1. TiFeSi (space group Pnma): PBEsol mean density of states in a window of roughly ±0.4 eV centred on E_F 0.562 states/eV per atom, Hill-averaged shear modulus G_H 98.93 GPa, Hill-averaged Young's modulus 254.2 GPa, Poisson's ratio from the Hill-averaged bulk and shear moduli 0.285, polycrystalline longitudinal sound velocity 7.581 km s⁻¹, polycrystalline shear wave velocity 4.158 km s⁻¹
2. Pt₃U(0001) slab (space group P6₃/mmc, #194), 7.4 Å film: PBEsol+SOC (remark: doubtful) net magnetization 0.30 μ_B/atom
3. Zn3WN4 (space group Pmn21), Cd substituting for Zn (site 2 of 2), 1 in 12: HSE06 a-axis length 6.565 Å, lattice constant b 5.700 Å, c lattice constant 5.353 Å, mean dopant–neighbour distance over the 4 closest atoms 2.210 Å, relative change in volume per atom 1.843 %
4. CCdN₂ (space group R3̄m, #166), Ni atom occupying a Cd lattice site (Ni_Cd), 1 in 8: r²SCAN calculated largest energy gap near the Fermi level 1.888 eV, calculated gap between the highest occupied and lowest unoccupied levels 1.888 eV
5. BeNaP (space group P6̄m2, #187): r²SCAN ΔE_f -0.57 eV/atom
6. CoPtTiW (space group Pmmm, #47): optPBE-vdW volume per atom 14.4 Å³ per atom
7. CrNiP₂Sr(100) slab (space group I4̄m2, #119), 7.6 Å film: HSE06 (remark: doubtful) vacuum work function 3.64 eV
8. Cl₆LaRb₃ (space group C2/m, #12): TM calculated band gap 5.00 eV
9. ordered Ge₀.₆₂₅Si₀.₃₇₅ (space group Amm2, #38): HSE06 calculated largest energy gap near the Fermi level 0.843 eV, calculated gap between the highest occupied and lowest unoccupied levels 0.843 eV
10. AgLaSeTe (space group P2₁/c, #14): GW (G0W0@r2SCAN) calculated largest energy gap near the Fermi level 1.268 eV, calculated gap between the highest occupied and lowest unoccupied levels 1.268 eV
11. Cu₂InMg(101̄0) slab (space group P6₃/mmc, #194), 11.3 Å film: r²SCAN vacuum work function 3.93 eV
12. Bi2CuO4 (space group I4/mmm), Al substituting for Cu, 1 in 5: HSE06 (remark: doubtful: it includes the strain energy of another functional's geometry) substitution energy -4.59 eV